crystal & symmetry & system & method & remark & result \\
\hline
Cd7S2Se2Te3 & C2/m & - & DFT-r2SCAN & - & electronic DOS in a window of about ±0.4 eV centered on the Fermi energy 0.180 states/eV per atom \\
Y$_6$Ag$_4$AlGa & C2/m & +1.6% biaxial strain in the (010) plane & DFT-HSE06 & - & electronic DOS in a window of about ±0.4 eV centered on the Fermi energy 0.603 states/eV per atom; strain energy 4.248 meV/atom; mean in-plane stress σ$_∥$ (positive = tensile) 1.693 GPa \\
TiCoIrCu & P4$_2$22 & - & DFT-r2SCAN & - & electronic DOS in a window of about ±0.4 eV centered on the Fermi energy 0.680 states/eV per atom; spin polarization ratio near the Fermi energy -39.73 %; largest single-site spin moment (m$_{max}$) 1.639 μ_B \\
AlGa$_5$N$_5$As & P3m1 & - & DFT-r2SCAN & doubtful: the k-mesh, or the interpolation on it, may be too coarse & electronic DOS in a window of about ±0.4 eV centered on the Fermi energy 0.079 states/eV per atom \\
Co$_4$AsP$_3$Te$_4$ & Cm & - & TASK & - & electronic DOS in a window of about ±0.4 eV centered on the Fermi energy 0.205 states/eV per atom \\
Sn$_4$Ta$_4$TeSe$_3$ & I4mm & - & r²SCAN+rVV10+SOC & - & electronic DOS in a window of about ±0.4 eV centered on the Fermi energy 0.415 states/eV per atom \\
Mo4SiGe & Pmc21 & - & DFT-r2SCAN & - & electronic DOS in a window of about ±0.4 eV centered on the Fermi energy 0.752 states/eV per atom; isotropic shear modulus μ (Hill approximation) 58.92 GPa; Hill-averaged Young's modulus 162.1 GPa; Voigt-Reuss-Hill Poisson ratio ν$_{VRH}$ 0.375; aggregate compressional wave velocity V$_P$ 5.738 km s⁻¹; speed of sound (shear waves, polycrystal) 2.563 km s⁻¹ \\
Y$_4$RuNi$_3$ & I4/mmm & - & DFT-r2SCAN & - & electronic DOS in a window of about ±0.4 eV centered on the Fermi energy 0.593 states/eV per atom \\
W2V2S5Te3 & Pm & - & DFT (LDA) & - & electronic DOS in a window of about ±0.4 eV centered on the Fermi energy 0.556 states/eV per atom \\
C$_{10}$H$_4$Bi$_2$S$_2$ & P2$_1$/c & +2% biaxial strain in the (001) plane, other dimensions held & PBEsol+D3(BJ) & - & electronic DOS in a window of about ±0.4 eV centered on the Fermi energy 0.105 states/eV per atom \\
Sr$_2$Cu$_2$O$_5$ & Pbam & -3% uniaxial strain along [001] & AM05 & - & electronic DOS in a window of about ±0.4 eV centered on the Fermi energy 0.511 states/eV per atom \\
VFe$_5$S$_8$ & Pm & -0.8% biaxial strain in the (001) plane & vdW-DF2 & - & electronic DOS in a window of about ±0.4 eV centered on the Fermi energy 0.749 states/eV per atom \\
CaCu$_2$O$_3$ & Pmmn & +3% uniaxial strain along [100] & DFT-r2SCAN & - & electronic DOS in a window of about ±0.4 eV centered on the Fermi energy 0.285 states/eV per atom; strain energy 4.897 meV/atom; σ (uniaxial, tension positive) 4.329 GPa \\
LaGa$_3$ & I4/mmm & on the lattice of YGa3 & DFT-HSE06 & - & electronic DOS in a window of about ±0.4 eV centered on the Fermi energy 0.473 states/eV per atom \\
TiReS$_4$ & P$\bar{3}$m1 & at 2 GPa & DFT (LDA) & - & electronic DOS in a window of about ±0.4 eV centered on the Fermi energy 0.648 states/eV per atom; spin polarization ratio near the Fermi energy 3.31 %; largest single-site spin moment (m$_{max}$) 0.177 μ_B \\
Mo$_3$VSe$_4$Te$_4$ & Pm & -1.5% uniaxial strain along [010] & OFR2 & - & electronic DOS in a window of about ±0.4 eV centered on the Fermi energy 0.402 states/eV per atom \\
CoFe & P$\bar{3}$m1 & - & DFT-PBEsol & - & electronic DOS in a window of about ±0.4 eV centered on the Fermi energy 0.807 states/eV per atom; spin polarization ratio near the Fermi energy -53.62 %; isotropic shear modulus μ (Hill approximation) 110.0 GPa; Hill-averaged Young's modulus 283.9 GPa; elastic stiffness coefficient c$_{11}$ 402.6 GPa; elastic stiffness coefficient c$_{12}$ 159.1 GPa \\
W$_3$GaC$_2$ & P6$_3$/mmc & -2.4% biaxial strain in the (0001) plane & DFT (LDA) & - & electronic DOS in a window of about ±0.4 eV centered on the Fermi energy 0.631 states/eV per atom; strain energy 19.47 meV/atom; mean in-plane stress σ$_∥$ (positive = tensile) -9.903 GPa \\
V$_6$CrOsRu$_4$ & Immm & - & DFT-r2SCAN & - & electronic DOS in a window of about ±0.4 eV centered on the Fermi energy 1.081 states/eV per atom \\
Hf$_3$TaAu$_8$ & Immm & - & DFT-r2SCAN & - & electronic DOS in a window of about ±0.4 eV centered on the Fermi energy 0.369 states/eV per atom \\
VTi$_2$Si$_3$C$_6$ & P3m1 & +2% uniaxial strain along [11-20] & DFT-r2SCAN & - & electronic DOS in a window of about ±0.4 eV centered on the Fermi energy 0.284 states/eV per atom; strain energy 4.277 meV/atom; σ (uniaxial, tension positive) 5.971 GPa \\
NiZnAs & Pmn2$_1$ & - & AM05 & - & electronic DOS in a window of about ±0.4 eV centered on the Fermi energy 0.417 states/eV per atom \\
TaWS5 & C2/c & at 3 GPa & DFT-r2SCAN & - & electronic DOS in a window of about ±0.4 eV centered on the Fermi energy 0.487 states/eV per atom \\
Au3Ag4Cu2In3 & P3m1 & - & DFT-HSE06 & - & electronic DOS in a window of about ±0.4 eV centered on the Fermi energy 0.215 states/eV per atom \\